{"compound": "Si(SiH₃)₂F-H + H₂O₂ + HCl reaction in water oxidizing the Si-H bond (silicon cluster model)", "system": "3 further explicit waters, etchant at 1 mol/L, its parts already together, multistep oxidation", "method": "PBE0-D3(BJ)/SMD//B3LYP-D4", "remark": "this method missed its lab check", "largest free energy barrier at 25 °C measured from the reactants or any preceding minimum [kJ/mol]": 104.1, "log10 of the per-bond transition state theory rate in s⁻¹ at 25 °C with 1 M preformed etchant complex": -5.4}
{"compound": "Si–Si bond-breaking reaction of NH₂O⁻ with SiH₃-SiH₃, a cluster model for silicon, in water", "system": "3 further explicit waters, etchant at 1 mol/L, associative path", "method": "ωB97M-V/C-PCM//B3LYP-D4", "remark": "this method missed its lab check", "largest free energy barrier at 25 °C measured from the reactants or any preceding minimum [kJ/mol]": 32.8, "log10 of the Eyring rate constant per bond (s⁻¹) at 25 °C and 1 M etchant": 7.0}
{"compound": "aqueous cleavage of the Si-O bond of Si(OH)-O at a corner of the cube Si8O12, whose other corners bear H (a cluster model of SiO2) by HF with H3O⁺", "system": "3 further explicit waters, etchant at 1 mol/L, its parts already together, an alternative to the lowest path found, associative path", "method": "r²SCAN-D4/SMD//B3LYP-D4", "remark": "this method missed its lab check", "largest free energy barrier at 25 °C measured from the reactants or any preceding minimum [kJ/mol]": 72.0}
{"compound": "aqueous oxidation of the Si-Si bond of SiH2(NH2)-SiH3 (a cluster model of silicon-rich nitride) by HO2⁻", "system": "3 further explicit waters, etchant at 1 mol/L, multistep oxidation", "method": "r²SCAN-D4/SMD//B3LYP-D4", "remark": "this method missed its lab check; probably overstates the barrier, as another protonated group would leave first", "largest free energy barrier at 25 °C measured from the reactants or any preceding on- or off-pathway minimum [kJ/mol]": 39.1, "log10 of the Eyring rate constant per bond (s⁻¹) at 25 °C and 1 M etchant": 5.9}
{"compound": "Si–Si bond rupture in aqueous medium with NH₂O⁻ as the etching species (silicon represented by the cluster SiH₂F–SiH₃)", "system": "3 further explicit waters, etchant at 1 mol/L, associative path", "method": "LC-ωPBE-D3(BJ)/SMD//B3LYP-D4", "remark": "this method missed its lab check; rough, as its top isn't a saddle", "largest free energy barrier at 25 °C measured from the reactants or any preceding on- or off-pathway minimum [kJ/mol]": 74.1, "log10 of the Eyring rate constant per bond (s⁻¹) at 25 °C and 1 M etchant": -0.2}
{"compound": "the aqueous cleavage of the Si-C bond of Si(OH)2-CH2 in the ring Si(OH)2CH2(SiH2CH2) (a cluster model of SiC or SiCO) by HF2⁻", "system": "3 further explicit waters, etchant at 1 mol/L, associative path", "method": "ωB97M-V/C-PCM//B3LYP-D4", "remark": "this method missed its lab check", "largest free energy barrier at 25 °C measured from the reactants or any preceding minimum [kJ/mol]": 76.4, "log10 of the Eyring rate constant per bond (s⁻¹) at 25 °C and 1 M etchant": -0.6}
{"compound": "the aqueous cleavage of the Si-O bond of SiF3-OSi(OH)3 (a cluster model of SiO2) by acid hydrolysis with H3O⁺", "system": "1 further explicit water, etchant at 1 mol/L, an alternative to the lowest path found, associative path", "method": "r²SCAN-D4/SMD//B3LYP-D4", "remark": "this method missed its lab check; with so few waters the barrier may be far off", "largest free energy barrier at 25 °C measured from the reactants or any preceding minimum [kJ/mol]": 102.9}
{"compound": "aqueous oxidation of the SiH-Si back bond at a corner site of an H-capped Si10 cluster modelling silicon (111), by H₂O₂ with HCl", "system": "3 further explicit waters, etchant at 1 mol/L, its parts already together, one-step oxidation", "method": "ωB97M-V/C-PCM//B3LYP-D4", "remark": "this method missed its lab check", "largest free energy barrier at 25 °C measured from the reactants or any preceding minimum [kJ/mol]": 141.5, "log10 of the per-bond transition state theory rate in s⁻¹ at 25 °C with 1 M preformed etchant complex": -12.0}
{"compound": "Ti–N bond breaking by HF₂⁻(aq) in the TiF₃-NH₂ cluster model of an oxidized Ti nitride surface", "system": "3 further explicit waters, etchant at 1 mol/L, an alternative to the lowest path found, a path on which the metal first binds the new group", "method": "LC-ωPBE-D3(BJ)/SMD//B3LYP-D4", "remark": "this method missed its lab check; the metal has fewer neighbors than in many solids, so may react far more easily than its film; the metal may hold too few waters; ωB97M-V's barriers on metals are below measured ones", "largest free energy barrier at 25 °C measured from the reactants or any preceding minimum [kJ/mol]": 59.3}
{"compound": "Si–Si bond rupture in aqueous medium with NH₂O⁻ as the etching species (silicon represented by the cluster SiF₃–SiH₃)", "system": "3 further explicit waters, etchant at 1 mol/L, associative path", "method": "ωB97M-V/C-PCM//B3LYP-D4", "remark": "this method missed its lab check", "largest free energy barrier at 25 °C measured from the reactants or any preceding minimum [kJ/mol]": 44.9, "log10 of the Eyring rate constant per bond (s⁻¹) at 25 °C and 1 M etchant": 4.9}
{"compound": "the aqueous cleavage of the Si-O bond of Si(OSiH3)(OH)2-OSiH3 (a cluster model of SiO2) by acid hydrolysis with H3O⁺", "system": "6 further explicit waters, etchant at 1 mol/L, an alternative to the lowest path found, associative path", "method": "PBE0-D3(BJ)/SMD//B3LYP-D4", "remark": "this method missed its lab check; probably too high, as the hydronium must stay beside the bond", "largest free energy barrier at 25 °C measured from the reactants or any preceding minimum [kJ/mol]": 81.6}
{"compound": "the aqueous cleavage of the Si-O bond of Si(OH)3-OSi(NH2)3 (a cluster model of silicon oxynitride) by water", "system": "3 further explicit waters, in pure water, an alternative to the lowest path found, associative path", "method": "PBE0-D3(BJ)/SMD//B3LYP-D4", "remark": "this method missed its lab check", "largest free energy barrier at 25 °C measured from the reactants or any preceding minimum [kJ/mol]": 78.9}
{"compound": "aqueous H₂O₂/F⁻ oxidation of the Ge-Si bond in a Ge(OH)₃-SiH₃ cluster representing SiGe", "system": "3 further explicit waters, etchant at 1 mol/L, its parts already together, an alternative to the lowest path found, multistep oxidation", "method": "LC-ωPBE-D3(BJ)/SMD//B3LYP-D4", "remark": "this method missed its lab check; ωB97M-V's barriers for Ge and SiGe are far above those from measured etch rates", "largest free energy barrier at 25 °C measured from the reactants or any preceding minimum [kJ/mol]": 101.4}
{"compound": "Ti-N bond scission of Ti(NH₂)₃-NHTi(NH₂)₃ by H₃PO₄ in water, as a cluster model of nitrogen-rich Ti nitride", "system": "3 further explicit waters, etchant at 1 mol/L, an alternative to the lowest path found, a path on which the metal first binds the new group", "method": "ωB97M-V/SMD//B3LYP-D4", "remark": "this method missed its lab check; the metal has fewer neighbors than in many solids, so may react far more easily than its film; the metal may hold too few waters; ωB97M-V's barriers on metals are below measured ones; forms with a further bridge, which can be much lower, were left out", "largest free energy barrier at 25 °C measured from the reactants or any preceding minimum [kJ/mol]": 58.6}
{"compound": "oxidation of the germanium model compound Ge(OH)F₂–GeH₃ at its Ge–Ge bond with AcOOH in water", "system": "3 further explicit waters, etchant at 1 mol/L, a second alternative to the lowest path found, multistep oxidation", "method": "r²SCAN-D4/SMD//B3LYP-D4", "remark": "this method missed its lab check; rough, as a constrained structure stands in for a saddle; ωB97M-V's barriers for Ge and SiGe are far above those from measured etch rates", "largest free energy barrier at 25 °C measured from the reactants or any preceding minimum [kJ/mol]": 63.7}
{"compound": "wet-etch step in which aqueous OH⁻ breaks the Si-O bond of the SiO₂ cluster model Si(OSiH₃)F₂-OSiH₃", "system": "6 further explicit waters, etchant at 1 mol/L, associative path", "method": "ωB97M-V/SMD//B3LYP-D4", "remark": "this method missed its lab check", "largest free energy barrier at 25 °C measured from the reactants or any preceding minimum [kJ/mol]": 68.2, "log10 of the Eyring rate constant per bond (s⁻¹) at 25 °C and 1 M etchant": 0.8}
{"compound": "Si–Ge bond oxidation in SiH₂(GeH₃)-GeH₃ (SiGe cluster model) by aqueous H₂O₂", "system": "4 further explicit waters, etchant at 1 mol/L, an alternative to the lowest path found, multistep oxidation", "method": "ωB97M-V/SMD//B3LYP-D4", "remark": "this method missed its lab check; ωB97M-V's barriers for Ge and SiGe are far above those from measured etch rates", "largest free energy barrier at 25 °C measured from the reactants or any preceding minimum [kJ/mol]": 136.5}
{"compound": "aqueous cleavage of the Sn-O bond of Sn(OH)₃-OZn(OH)(H₂O)₂ (a cluster model of an oxide of In, Ga, Zn or Sn, such as IGZO or ITO) by HF", "system": "3 further explicit waters, etchant at 1 mol/L, an alternative to the lowest path found, a path on which the metal first binds the new group", "method": "ωB97M-V/SMD//B3LYP-D4", "remark": "this method missed its lab check; the metal has fewer neighbors than in many solids, so may react far more easily than its film; the metal may hold too few waters; ωB97M-V's barriers on metals are below measured ones; forms with a further bridge, which can be much lower, were left out", "largest free energy barrier at 25 °C measured from the reactants or any preceding minimum [kJ/mol]": 62.7}
{"compound": "reaction in water of the H₂PO₄⁻ anion with the silicon nitride model compound Si(NHSiH₃)₂(NH₂)-NH₂ to break the Si–N bond", "system": "3 further explicit waters, etchant at 1 mol/L, associative path", "method": "r²SCAN-D4/SMD//B3LYP-D4", "remark": "this method missed its lab check; ωB97M-V's Si-N barriers are far below those from measured etch rates", "largest free energy barrier at 25 °C measured from the reactants or any preceding minimum [kJ/mol]": 31.0, "log10 of the Eyring rate constant per bond (s⁻¹) at 25 °C and 1 M etchant": 7.4}
{"compound": "aqueous H₂O₂/F⁻ oxidation of the Ge-Si bond in a GeH(OH)₂-SiH₃ cluster representing SiGe", "system": "3 further explicit waters, etchant at 1 mol/L, its parts already together, an alternative to the lowest path found, multistep oxidation", "method": "r²SCAN-D4/SMD//B3LYP-D4", "remark": "this method missed its lab check; rough, as a constrained structure stands in for a saddle; ωB97M-V's barriers for Ge and SiGe are far above those from measured etch rates", "largest free energy barrier at 25 °C measured from the reactants or any preceding minimum [kJ/mol]": 65.7}
{"compound": "the aqueous cleavage of the Cd-Te bond of Cd(OH)(H2O)2-TeH (a cluster model of CdTe) by water", "system": "3 further explicit waters, in pure water, hydrolysis", "method": "ωB97M-V/C-PCM//B3LYP-D4", "remark": "this method missed its lab check; the metal has fewer neighbors than in many solids, so may react far more easily than its film; the metal may hold too few waters; ωB97M-V's barriers on metals are below measured ones", "largest free energy barrier at 25 °C measured from the reactants or any preceding minimum [kJ/mol]": 68.8, "log10 of the Eyring rate constant per bond (s⁻¹) in pure water at 25 °C": 0.7}
{"compound": "aqueous Al-O scission with the HF/H₃O⁺ pair as the etchant (Al(OH)F(H₂O)-OAl(OH)₂(H₂O) cluster for Al₂O₃)", "system": "3 further explicit waters, etchant at 1 mol/L, its parts already together, a path on which the metal first binds the new group", "method": "r²SCAN-D4/SMD//B3LYP-D4", "remark": "this method missed its lab check; the metal has fewer neighbors than in many solids, so may react far more easily than its film; the metal may hold too few waters; ωB97M-V's barriers on metals are below measured ones; forms with a further bridge, which can be much lower, were left out", "largest free energy barrier at 25 °C measured from the reactants or any preceding minimum [kJ/mol]": 36.1, "log10 of the per-bond transition state theory rate in s⁻¹ at 25 °C with 1 M preformed etchant complex": 6.5}
{"compound": "aqueous Ge(SiH₃)(OH)₂-SiH₃ + HF reaction (Ge–Si cleavage, SiGe cluster model)", "system": "2 further explicit waters, etchant at 1 mol/L, direct path with no adduct", "method": "ωB97M-V/C-PCM//B3LYP-D4", "remark": "this method missed its lab check; ωB97M-V's barriers for Ge and SiGe are far above those from measured etch rates", "largest free energy barrier at 25 °C measured from the reactants or any preceding minimum [kJ/mol]": 171.1, "log10 of the Eyring rate constant per bond (s⁻¹) at 25 °C and 1 M etchant": -17.2}
{"compound": "Si-N bond scission by aqueous H₃PO₄ in Si(NH₂)₂(OH)-NHSiH₃ (a model cluster for Si3N4)", "system": "2 further explicit waters, etchant at 1 mol/L, a second alternative to the lowest path found, associative path", "method": "PBE0-D3(BJ)/SMD//B3LYP-D4", "remark": "this method missed its lab check; rough, as a constrained structure stands in for a saddle; ωB97M-V's Si-N barriers are far below those from measured etch rates", "largest free energy barrier at 25 °C measured from the reactants or any preceding minimum [kJ/mol]": 53.4}